clean (0001) facet of Ru, reaction Ru(EtCp)2 → C14H17Ru* + H* (by C-H scission; Ru(EtCp)2 = bis(ethylcyclopentadienyl)ruthenium) at a full inhibitor layer of (diethylamino)trimethylsilane (bound by SiMe3(NEt2) → SiC7H18N* + ½ H2; 1.9 per nm²), less one molecule per cell,, 1.57 nm² periodic slab model by r2SCAN+rVV10 (remark: an unconfirmed saddle; the inhibitors move aside, over an unknown barrier) -> transition-state Bader charge of the reacting Ru atom 0.10 e, transition-state Bader charge of the reacting C atom -0.26 e, transition-state Bader charge of the reacting H atom -0.02 e